Crystal; Symmetry; experiment; Method; Energy of formation [eV/atom]
Sr3Sb4O12; Im-3m, cubic; -; DFT-r2SCAN; -2.06
CsNa6Hg4; P4/mmm, tetragonal; -; DFT-r2SCAN; -0.16
YPdGa; Pnma, orthorhombic; -; DFT-r2SCAN; -0.94
NiWO4 (nickel tungstate); P21/c, monoclinic; NiWO4 (P2/c): formation enthalpy = -270.9 kcal/mol (298 K); DFT-r2SCAN; -1.91
InSnBi; I41md; -; r2SCAN+rVV10; 0.04
V3Cr2B6; Cmmm, orthorhombic; -; DFT-PBEsol; -0.76
InSb3S6; R3m, rhombohedral; -; HSE06+D3; -0.34
ScMnSi; P-62m, hexagonal; -; r2SCAN+rVV10; -0.68
Sm2Mn2Fe15; R-3m; -; DFT-r2SCAN; 0.06
wurtzite indium phosphide; P63mc, hexagonal; InP (F-43m): formation enthalpy = -88.7 kJ/mol, or -0.46 eV/atom (298 K); HSE06+D3; -0.29
Pb9TiO11; P4; -; r2SCAN+rVV10; -1.52
orthorhombic lead(II) oxide; -; formation enthalpy = -217.3 kJ/mol (massicot (yellow), 298.15 K); rev-vdW-DF2; -1.18